DFT results

With r2SCAN, we obtain for SrCuTeO6 in P-31c, trigonal (biaxially strained by +1.6% in the (0001) plane) a N(E) within ~0.4 eV of EF of 0.493 states/eV per atom, a strain energy Es of 4.766 meV per atom and an avg. in-plane stress (+ = tension) of 3.694 GPa.
Calculations on Cu8Ti3 in C2/m, monoclinic with PBEsol yield a N(E) within ~0.4 eV of EF of 0.723 states/eV per atom, a degree of spin polarisation around EF of 3.03 % and a largest local magnetic moment (spin contribution) of 0.229 μB.
With r2SCAN, we obtain for Ir2AlInO8 in P-1, triclinic a N(E) within ~0.4 eV of EF of 0.442 states/eV per atom.
Calculations on Ni5Al6 in Immm, orthorhombic (biaxially strained by +1% in the (001) plane) with vdW-DF-cx yield a N(E) within ~0.4 eV of EF of 0.401 states/eV per atom.
Calculations on CaRuCuSi2 in F222 (I-4m2 order) with HSE06 yield a N(E) within ~0.4 eV of EF of 0.429 states/eV per atom.
With LDA, we obtain for 4Hb-tantalum(IV) sulfide (-1.5% uniaxial deformation along [1-100]) a N(E) within ~0.4 eV of EF of 0.519 states/eV per atom.
With PBEsol, we obtain for ReNiSn in P4/nmm (remark: doubtful) a N(E) within ~0.4 eV of EF of 0.757 states/eV per atom and a relative energy E_rel (reference: F-43m ordering) of -94.16 meV per atom.
With PBEsol, we obtain for La6GeTe3S2 in C2/m, monoclinic (+2.4% uniaxial deformation along [010]) a N(E) within ~0.4 eV of EF of 0.488 states/eV per atom, a strain energy Es of 3.442 meV per atom and a uniaxial stress (tension positive) of 1.531 GPa.
Calculations on CuInSnO4 in Imma, orthorhombic with TASK yield a N(E) within ~0.4 eV of EF of 0.899 states/eV per atom.
Calculations on Ge5Si7C4 in Pm (+2% uniaxial strain along [001]) with optPBE-vdW yield a N(E) within ~0.4 eV of EF of 0.090 states/eV per atom.
Calculations on InAl3As4 in P2/c, monoclinic with r2SCAN yield a N(E) within ~0.4 eV of EF of 0.384 states/eV per atom.
With vdW-DF-cx, we obtain for TiSn3S4Se4 in Pm, monoclinic a N(E) within ~0.4 eV of EF of 0.254 states/eV per atom.
With PBEsol, we obtain for SrMgCoGa2 in P4/mmm, tetragonal (antiferromagnetic order between adjacent (100) planes) (remark: doubtful: the average over energy may be far from the value at the Fermi level itself, and can even change the other way) a N(E) within ~0.4 eV of EF of 0.588 states/eV per atom.
Calculations on In3S4 in Fd-3m, cubic with r²SCAN-L yield a N(E) within ~0.4 eV of EF of 0.346 states/eV per atom.
Calculations on Ni2Si in Pnma (-0.75% biaxial strain in the (100) plane) with LDA yield a N(E) within ~0.4 eV of EF of 0.393 states/eV per atom.
Calculations on W3VS2Se4Te2 in P3m1 with LDA (remark: doubtful: the smearing may have much effect on the result) yield a N(E) within ~0.4 eV of EF of 0.308 states/eV per atom and a largest local magnetic moment (spin contribution) of 0.018 μB.
With r2SCAN, we obtain for Ni3Cu6Sn2Bi in P3m1, trigonal a N(E) within ~0.4 eV of EF of 0.386 states/eV per atom.
With r2SCAN, we obtain for Rb3NiO2 in P4_2/mnm, tetragonal (+1.5% uniaxial deformation along [110]) a N(E) within ~0.4 eV of EF of 0.466 states/eV per atom, a degree of spin polarisation around EF of -99.93 %, a largest local magnetic moment (spin contribution) of 0.794 μB, a strain energy Es of 35.03 meV per atom and a uniaxial stress (tension positive) of 0.944 GPa.
Calculations on AlMn in P4/mmm (+2.4% biaxial strain in the (001) plane) with r2SCAN (remark: not the ground state) yield a N(E) within ~0.4 eV of EF of 1.184 states/eV per atom and a largest local magnetic moment (spin contribution) of 2.795 μB. Measurements on unstrained AlMn (τ, P4/mmm) find an ordered moment of 1.94 μB (for Mn).
With HISS, we obtain for Y5ScRh3Pd3 in Imm2 a N(E) within ~0.4 eV of EF of 0.435 states/eV per atom.
Calculations on C14H10N4S4 in C2/m, monoclinic (-3.6% uniaxial deformation along [001]) with rVV10 yield a N(E) within ~0.4 eV of EF of 0.177 states/eV per atom, a strain energy Es of 3.004 meV per atom and a uniaxial stress (tension positive) of -2.712 GPa.
With r²SCAN+D3(BJ), we obtain for C10H6Br2AuI4N2 in P-1, triclinic (remark: doubtful: the average over energy may be far from the value at the Fermi level itself, and can even change the other way) a N(E) within ~0.4 eV of EF of 0.112 states/eV per atom.
With PBEsol, we obtain for Sc3As2Se in C2/c, monoclinic a N(E) within ~0.4 eV of EF of 0.330 states/eV per atom and a relative energy E_rel (reference: Immm ordering) of -0.266 meV per atom.
Calculations on Ti2Co3NiAl10 in Amm2, orthorhombic (ε = +1.6% along [010], all other strain components zero) with HSE06 yield a N(E) within ~0.4 eV of EF of 0.293 states/eV per atom, a strain energy Es of 3.142 meV per atom and a uniaxial stress (tension positive) of 4.535 GPa.
With HSE12s, we obtain for CrHfCN in I-4m2, tetragonal a N(E) within ~0.4 eV of EF of 0.095 states/eV per atom, a degree of spin polarisation around EF of 17.87 % and a largest local magnetic moment (spin contribution) of 2.702 μB.
With LDA, we obtain for AgCuHgGeSe4 in Ama2, orthorhombic a N(E) within ~0.4 eV of EF of 0.415 states/eV per atom.
With r2SCAN, we obtain for NbCo2Ag in P4/mmm, tetragonal (P4/mmm chemical order, 67% hetero-pairs) a N(E) within ~0.4 eV of EF of 0.434 states/eV per atom and a relative energy E_rel (reference: Fm-3m ordering) of 14.02 meV per atom.
With vdW-DF-cx, we obtain for W6CoPtNi4 in Amm2, orthorhombic a N(E) within ~0.4 eV of EF of 0.796 states/eV per atom.
With r2SCAN, we obtain for Cu4As6N12O in I-43m a N(E) within ~0.4 eV of EF of 0.476 states/eV per atom, a degree of spin polarisation around EF of -63.50 % and a largest local magnetic moment (spin contribution) of 0.545 μB.
With r2SCAN, we obtain for Np3Se4 in I-43d, cubic a N(E) within ~0.4 eV of EF of 0.691 states/eV per atom, a degree of spin polarisation around EF of 77.73 % and a largest local magnetic moment (spin contribution) of 4.101 μB.
With r2SCAN, we obtain for Ti4ZnRh in P4/nmm, tetragonal (-1.5% uniaxial deformation along [110]) a N(E) within ~0.4 eV of EF of 0.639 states/eV per atom, a strain energy Es of 1.915 meV per atom and a uniaxial stress (tension positive) of -2.242 GPa.
With TM, we obtain for Mg4Ag2Au4InHg in P2/m, monoclinic a N(E) within ~0.4 eV of EF of 0.257 states/eV per atom.